| crystal | case | theory | remark | local spin population from Voronoi analysis [electrons] |
|---|---|---|---|---|
| A-type La2O3 | (N_O + N_O) complex, charge -1, spin 1/2, on the O site with 6 La at a mean 2.73 Å and the O site with 4 La at a mean 2.39 Å, about Cs symmetry, nucleus: La with 2 N at 2.34 to 2.78 Å and 5 O at 2.37 to 2.83 Å, 2.78 Å from the atom with the most spin, mean of 2 alike | PBEsol on HSE06 geometries | this charge is never the stable one | 0.008 |